Compound & Space group & Case & Theory & Remark & Result \\
\hline
otherwise bare AlAs(110) & - & reaction Cl* → Cl(g) (desorption of a radical) at a surface Al atom, a neighbouring As bears nothing, 1.36 nm² cell & r2SCAN+rVV10 & not checked against measurements & desorption energy 3.18 eV \\
TaN & P-6m2 & freestanding NW (wire axis ∥ [0001], D = 1.34 nm), 38 atoms per repeat, as Ta19N19, 300 K, current along the wire & PBEsol on rescaled r2SCAN geometries & not checked against measurements; a lower magnetic state may have been missed & ballistic conductance (Fermi level shifted by -0.2 eV) 9.40 G₀; ballistic conductance (Fermi level shifted by -0.1 eV) 9.27 G₀; ballistic conductance (Fermi level shifted by +0.1 eV) 10.8 G₀; ballistic conductance (Fermi level shifted by +0.2 eV) 12.1 G₀ \\
Sn–O bond cleavage in Sn(OH)$_2$F-OSn(OH)$_3$ (a cluster model of SnO$_2$) by H$_3$PO$_4$ in aqueous solution & - & 3 further explicit waters, etchant at 1 mol/L, a path on which the metal first binds the new group & r2SCAN-D4/SMD//B3LYP-D4 & this method missed its lab check; the change with temperature is unreliable; rough, as its top isn't a saddle; the metal has fewer neighbors than in many solids, so may react far more easily than its film; the metal may hold too few waters; ωB97M-V's barriers on metals are below measured ones; forms with a further bridge, which can be much lower, were left out & log10 of the Eyring rate per bond in s⁻¹ (80 °C, 1 mol/L of etchant) 3.8; log10 of the Eyring rate per bond in s⁻¹ (160 °C, 1 mol/L of etchant) 5.5 \\
AlN(0001), with three F for every four top Al atoms & - & surface Al atom (bonded to 3 N and F; 1.8 Å below the adsorbate-free surface's top heavy atom) beside intact adsorbed EtSH, coverage 1.00 per nm² & PBEsol ΔSCF on r2SCAN+rVV10 geometries & its lab check passed, but had no case like this; the slab has an unscreened polarization field; the slab's own field lowers the top's lines by roughly 0.55 eV against the substrate's; its calibration, in a metal, may not carry over; a bond of the surface opens & core-level Al 2p3/2 binding energy (from the vacuum level of the adsorbate-free surface, calibrated to one measured line) 80.68 eV \\
MoO$_2$I$_2$(ads) → MoO$_2$I(ads) + I(ads) on Mo(110) at a H precoverage of 10.7 nm⁻² & - & 1.12 nm² cell & rev-vdW-DF2 & this method missed its lab check on clean surfaces' barriers & energy of the transition state relative to the gas-phase reactant -4.45 eV; energy of the transition state less that on the clean surface, both relative to the gas 1.48 eV \\
hydrogen-covered germanium (001) 2×1 surface & - & reaction GaCH3(g) + H* → GaH(CH3)* (insertion in a surface bond) at a surface Sn atom next to Ge, 2.56 nm² cell & rev-vdW-DF2//r2SCAN+rVV10 & not checked against measurements & activation barrier (from the adsorbed state) 0.15 eV; transition-state energy (relative to the separated reactants) -0.25 eV; reverse barrier 1.13 eV \\
P42/nmc tetragonal HfO$_2$ containing 3.12% scandium and 3.12% phosphorus on the metal sites & - & stress-free, one quasi-random Hf30ScPO64 cell & HSE06 on r2SCAN+rVV10 geometries & not checked against measurements & highest filled level relative to the polar Pca21 phase's (aligned at the anions) -0.22 eV; lowest empty level relative to the polar Pca21 phase's (aligned at the anions) 0.15 eV \\
c-BAs & - & Au substituting for B & r2SCAN & the spin is unsure & unpaired electrons (charge +1) 1; unpaired electrons (charge 0) 0.0; unpaired electrons (charge -1) 1; unpaired electrons (charge -2) 0.0; local moment on the Au atom (charge +1, in its PAW sphere) 0.16 μB; local moment on the Au atom (charge -1, in its PAW sphere) 0.17 μB \\
a-GaZnO (Ga:Zn = 1:5) & - & Zn atom (bonded to 3 O and 1 H; to 4 O without the defect; 1.75 Å from the defect) at an O vacancy holding one H (charge +1; as H on metal; the missing O was bonded to 5 Zn; nearest metals Zn at 2.1 Å, Zn at 2.1 Å, Zn at 2.4 Å, Zn at 2.4 Å and Zn at 2.8 Å) & r2SCAN & not checked against measurements; a learned potential made the glass; without the cell's charged background, about 0.2 eV higher per unit of positive charge; with the core hole its sign may differ & initial-state Zn 1s binding-energy shift (relative to its element's mean in the defect-free film) 0.78 eV; initial-state Zn 1s binding-energy shift (relative to the same atom without the defect) 0.37 eV \\
chlorinated rutile TiO2(110), with 2.6 terminal Cl and 2.6 bridging Cl per nm² & - & surface Ti atom (bonded to 5 O, and to Br of the adsorbate; 2.4 Å below the adsorbate-free surface's top heavy atom) beside reacted HBr (split into Br (on Ti) and H (on O)), coverage 0.87 per nm² & PBEsol ΔSCF on r2SCAN+rVV10 geometries & its lab check passed, but had no case like this; the substrate's Ti line converged slowly; other products may be lower; less sure, as electrons probably drifted into a level that the hole pulls down; less sure for a transition metal in a compound & core-level Ti 2p3/2 binding-energy shift (relative to the substrate's own line) -0.10 eV \\
gas-phase protolysis Pt(CH3)(NH2)(cod) + NH3 → Pt(NH2)2(cod) + CH4 & - & cod: 1,5-cyclooctadiene & ωB97X-D3(BJ) & - & Pt-N distance (new bond in the first product) 1.98 Å; Pt-N Mayer bond order (new bond in the first product) 0.86; Hirshfeld charge on the Pt in the first product 0.46 e; H-C distance (new bond in the second product) 1.10 Å; H-C Mayer bond order (new bond in the second product) 1.00 \\
polar orthorhombic (Pca21) Hf0.5Zr0.5O2 with La on 6.25% of the cation sites and Ta on 6.25% of the cation sites & - & (001) film at +2% biaxial strain, one quasi-random Hf14Zr14La2Ta2O64 cell, uniform polarization reversal with oxygen crossing the cation planes, through Pbcm & LDA & not checked against measurements & switching barrier 140.7 meV per formula unit; energy of the reversed state relative to the start, with the dopants left in place -0.1 meV per formula unit; spontaneous polarization (half the charge switched along c) 69.6 μC/cm² \\